Computed values

| compound | system | functional | result |
|---|---|---|---|
| gaseous GeClBr3⁺ | doublet, cation of: tribromochlorogermane | ωB97X-D3(BJ) | Ge-Cl distance 2.065 Å; shortest Ge-Br distance (center to ligand) 2.204 Å; longest Ge-Br distance (center to ligand) 2.328 Å; smallest Br-Ge-Br angle 77 degrees; largest Br-Ge-Br angle 115 degrees; smallest Br-Ge-Cl angle 113 degrees |
| gaseous GeCl2(CO)⁺ | doublet, cation of: carbonyldichlorogermanium | ωB97X-D3(BJ) | Ge-Cl distance (center to ligand) 2.086 Å; Ge-C distance 2.252 Å; C-Ge-Cl angle 98 degrees; Cl-Ge-Cl angle 117 degrees |
| gaseous GeCl2(OH)2 | - | PBE0-D3(BJ) | Ge-Cl distance (centre to ligand) 2.129 Å; Ge-O distance (centre to ligand) 1.737 Å; intrinsic atomic orbital charge on the central Ge 1.39 e; Bader charge on the central Ge 2.26 e |
| gaseous GeClI2 | name: chlorodiiodogermyl radical | ωB97X-D3(BJ) | Ge-Cl distance 2.150 Å; Ge-I distance (center to ligand) 2.490 Å; Cl-Ge-I angle 108 degrees; I-Ge-I angle 111 degrees |
| gaseous GeClBr | name: bromochlorogermylene | ωB97X-D3(BJ) | Ge-Cl distance 2.171 Å; Ge-Br distance 2.324 Å; Br-Ge-Cl angle 100 degrees |
| gaseous GeCl2(NMe2)⁺ | singlet, cation of: dichloro(dimethylamido)germanium | ωB97X-D3(BJ) | Ge-Cl distance (center to ligand) 2.054 Å; Ge-N distance 1.728 Å; Cl-Ge-Cl angle 118 degrees; Cl-Ge-N angle 121 degrees |
| gaseous GeClBr3 | name: tribromochlorogermane | ωB97X-D3(BJ) | Ge-Cl distance 2.116 Å; Ge-Br distance (center to ligand) 2.260 Å; Br-Ge-Br angle 110 degrees; Br-Ge-Cl angle 109 degrees |
| ligand-exchange pathway from GeCl4 + SiH2I2 to GeCl3I + SiH2ClI in the gas phase | - | ωB97X-D3(BJ) | Ge-Cl distance (reacting bond in the first reactant) 2.11 Å; Ge-Cl Mayer bond order (reacting bond in the first reactant) 1.12; Hirshfeld charge on the Ge in the first reactant 0.42 e; Si-I distance (reacting bond in the second reactant) 2.41 Å; Si-I Mayer bond order (reacting bond in the second reactant) 1.18; Hirshfeld charge on the Si in the second reactant 0.24 e |